First-principles data

Formula, Space group, Method, Formation energy from the elements [eV per atom]
rhombohedral Zr4NbCN4, "R3m, #160", MACE-MPA-0 (machine-learned potential), -1.4